Simulation summary

With r2SCAN+rVV10, we obtain for fluorinated anatase TiO2(101), with 5.2 terminal F and 5.2 bridging F per nm², after adsorbing 0.9 HF per nm² (1.16 nm² cell) (remark: from a provisional projection) a bond-averaged H-F ICOHP for added H atoms with F coordination number 1 of -9.40 eV and an avg. H-F bond order from ICOBI, added H on 1 F of 0.70.